crystal & space group & functional & alloy formation enthalpy from the Cc parent compounds MgBe$_2$Se$_3$ and MgBe$_2$S$_3$ [meV atom⁻¹] \\
\hline
MgBe$_2$SeS$_2$ & Cc & PET-OMat-S (machine-learned potential) & 2.952 \\